Calculated properties

DFT (r2SCAN) run on triclinic Cd2 Mg1 Te6 Zn3 in #1 finished: polycrystalline longitudinal sound velocity = 3.590 km/s, speed of sound (shear waves, polycrystal) = 1.861 km/s, Debye temperature Θ_D from the average sound velocity = 196.3 K
DFT-PBEsol run on monoclinic Br1 I4 In1 K4 in #8 finished: polycrystalline longitudinal sound velocity = 2.515 km/s, speed of sound (shear waves, polycrystal) = 1.343 km/s, Debye temperature Θ_D from the average sound velocity = 129.6 K
DFT-PBEsol run on monoclinic Ag4 Ge1 S6 Si1 in #8 (remark: doubtful: it relaxed to a cell whose proportions differ from the given one's by over 8%) finished: polycrystalline longitudinal sound velocity = 4.201 km/s, speed of sound (shear waves, polycrystal) = 1.798 km/s, Debye temperature Θ_D from the average sound velocity = 219.1 K
PET-OMAD-S (machine-learned potential) run on Na4Br3I in Pm-3m finished: polycrystalline longitudinal sound velocity = 3.188 km/s, speed of sound (shear waves, polycrystal) = 1.814 km/s, Debye temperature Θ_D from the average sound velocity = 197.8 K
DFT-PBEsol run on CrAu5 in P2/m (remark: not the ground state; doubtful: it relaxed to a cell whose proportions differ from the given one's by over 8%) finished: polycrystalline longitudinal sound velocity = 3.433 km/s, speed of sound (shear waves, polycrystal) = 1.329 km/s, Debye temperature Θ_D from the average sound velocity = 175.8 K
DFT-PBEsol run on orthorhombic Au6 Ta1 V1 in #65 finished: polycrystalline longitudinal sound velocity = 3.798 km/s, speed of sound (shear waves, polycrystal) = 1.719 km/s, Debye temperature Θ_D from the average sound velocity = 226.0 K
PET-OMAD-S (machine-learned potential) run on CsCl-type CaPd in #221 finished: polycrystalline longitudinal sound velocity = 3.807 km/s, speed of sound (shear waves, polycrystal) = 1.790 km/s, Debye temperature Θ_D from the average sound velocity = 218.0 K
DFT-PBEsol run on tetragonal Ba2 O8 Sr4 Zr1 in #139 finished: polycrystalline longitudinal sound velocity = 5.491 km/s, speed of sound (shear waves, polycrystal) = 3.123 km/s, Debye temperature Θ_D from the average sound velocity = 392.7 K
PET-OMAD-S (machine-learned potential) run on cubic As1 Ba1 Hg1 Na1 in #216 finished: polycrystalline longitudinal sound velocity = 2.624 km/s, speed of sound (shear waves, polycrystal) = 1.202 km/s, Debye temperature Θ_D from the average sound velocity = 132.7 K
hybrid DFT (HSE06) run on rhombohedral Au6 Nb2 Ta1 in #166 finished: polycrystalline longitudinal sound velocity = 4.223 km/s, speed of sound (shear waves, polycrystal) = 2.102 km/s, Debye temperature Θ_D from the average sound velocity = 272.7 K
DFT-PBEsol run on cubic Bi1 Cd1 Na1 Sr1 in #216 finished: polycrystalline longitudinal sound velocity = 2.850 km/s, speed of sound (shear waves, polycrystal) = 1.593 km/s, Debye temperature Θ_D from the average sound velocity = 170.2 K
PET-OMat-S (machine-learned potential) run on cubic Co1 Ru1 V6 in #200 finished: polycrystalline longitudinal sound velocity = 6.707 km/s, speed of sound (shear waves, polycrystal) = 3.503 km/s, Debye temperature Θ_D from the average sound velocity = 495.0 K
DFT-PBEsol run on orthorhombic Au1 Cu1 Sc1 in #63 finished: polycrystalline longitudinal sound velocity = 4.293 km/s, speed of sound (shear waves, polycrystal) = 2.115 km/s, Debye temperature Θ_D from the average sound velocity = 275.7 K
DFT-PBEsol run on Fe2Zn2OS3 in C222 finished: polycrystalline longitudinal sound velocity = 4.340 km/s, speed of sound (shear waves, polycrystal) = 1.798 km/s, Debye temperature Θ_D from the average sound velocity = 242.1 K
PET-OMAD-S+D3(BJ) (machine-learned potential) run on LiMgZrAu in F-43m finished: polycrystalline longitudinal sound velocity = 4.619 km/s, speed of sound (shear waves, polycrystal) = 2.548 km/s, Debye temperature Θ_D from the average sound velocity = 330.7 K
PET-OMat-S (machine-learned potential) run on LiYAuIn in F-43m finished: polycrystalline longitudinal sound velocity = 3.862 km/s, speed of sound (shear waves, polycrystal) = 2.164 km/s, Debye temperature Θ_D from the average sound velocity = 263.2 K
DFT-PBEsol run on orthorhombic Mn5 Si1 in #65 finished: polycrystalline longitudinal sound velocity = 6.969 km/s, speed of sound (shear waves, polycrystal) = 3.405 km/s, Debye temperature Θ_D from the average sound velocity = 518.5 K
DFT-PBEsol run on orthorhombic C1 Hf1 N2 Ta2 in #71 finished: polycrystalline longitudinal sound velocity = 5.987 km/s, speed of sound (shear waves, polycrystal) = 3.327 km/s, Debye temperature Θ_D from the average sound velocity = 496.3 K
PET-MAD-S 1.6 (machine-learned potential) run on cubic Hf3 Sb1 in #223 finished: polycrystalline longitudinal sound velocity = 3.818 km/s, speed of sound (shear waves, polycrystal) = 2.039 km/s, Debye temperature Θ_D from the average sound velocity = 244.6 K
DFT-PBEsol run on cubic Ag1 Cl6 Cs1 Fr1 Tl1 in #216 finished: polycrystalline longitudinal sound velocity = 3.089 km/s, speed of sound (shear waves, polycrystal) = 1.505 km/s, Debye temperature Θ_D from the average sound velocity = 164.2 K
PET-OMAD-S (machine-learned potential) run on CsCl-type ScPd finished: polycrystalline longitudinal sound velocity = 4.731 km/s, speed of sound (shear waves, polycrystal) = 2.247 km/s, Debye temperature Θ_D from the average sound velocity = 290.5 K [observed: Debye temperature = 310 K (CsCl type, calorimetric, extrapolated to 0 K)]
DFT-PBEsol run on monoclinic Li2 Sn3 Ti6 Zn1 in #12 finished: polycrystalline longitudinal sound velocity = 5.296 km/s, speed of sound (shear waves, polycrystal) = 2.915 km/s, Debye temperature Θ_D from the average sound velocity = 377.9 K
DFT-PBEsol run on Si3CO8 in C2 finished: polycrystalline longitudinal sound velocity = 6.083 km/s, speed of sound (shear waves, polycrystal) = 4.318 km/s, Debye temperature Θ_D from the average sound velocity = 612.8 K
hybrid DFT (HSE06) run on L12 AgCu3 in Pm-3m finished: polycrystalline longitudinal sound velocity = 4.287 km/s, speed of sound (shear waves, polycrystal) = 2.124 km/s, Debye temperature Θ_D from the average sound velocity = 298.1 K